Calculated properties

* decomposition step of surface-bound cyclic CH2CH2CH2CH2CH to cyclic CH2CH2CH2CHCH plus adsorbed H on Ru(10-11): harmonic transition-state theory on RPBE//rev-vdW-DF2 decadic logarithm of the forward rate coefficient in s⁻¹ at 200 °C 12.8, decadic logarithm of the forward rate coefficient in s⁻¹ at 300 °C 12.9, decadic logarithm of the forward rate coefficient in s⁻¹ at 400 °C 13.0, log10(k_rev/s⁻¹) at 300 °C, per site at unit coverages 7.0
* loss of one H atom from adsorbed CH3CHCH2 to the Mo(110) surface, leaving CH3CHCH* and H*: harmonic transition-state theory on r²SCAN+rVV10//rev-vdW-DF2 (remark: the same calculation in rev-vdW-DF2 missed its lab check on barriers) decadic logarithm of the forward rate coefficient in s⁻¹ at 200 °C 9.9, decadic logarithm of the forward rate coefficient in s⁻¹ at 300 °C 10.5, decadic logarithm of the forward rate coefficient in s⁻¹ at 400 °C 11.0, log10(k_rev/s⁻¹) at 300 °C, per site at unit coverages 4.2, log10 of the reaction probability per incident gas molecule at 300 °C 0.0
* loss of one H atom from adsorbed CH3C(CH)(CH3)NH2 to the Ir(111) surface, leaving CH3C(C)(CH3)NH2* and H*: harmonic transition-state theory on RPBE//rev-vdW-DF2 decadic logarithm of the forward rate coefficient in s⁻¹ at 200 °C 8.7, decadic logarithm of the forward rate coefficient in s⁻¹ at 300 °C 9.5, decadic logarithm of the forward rate coefficient in s⁻¹ at 400 °C 10.1, log10(k_rev/s⁻¹) at 300 °C, per site at unit coverages 7.4
* reaction Rh(acac)(CO)2* → Rh(CH3C(O)CHC(CH2)O)(CO)2* + H* on Rh(111) precovered with 5.1 O per nm², 1.57 nm² cell, acac: acetylacetonate: harmonic transition-state theory on optB88-vdW//rev-vdW-DF2 (remark: the same calculation in rev-vdW-DF2 missed its lab check on clean surfaces' barriers; may be too fast, as any rise to the separated fragments isn't counted) decadic logarithm of the forward rate coefficient in s⁻¹ at 200 °C 7.6, decadic logarithm of the forward rate coefficient in s⁻¹ at 300 °C 8.4, decadic logarithm of the forward rate coefficient in s⁻¹ at 400 °C 9.0, log10 of the reactive sticking coefficient at 300 °C, neglecting site blocking by the layer 0.0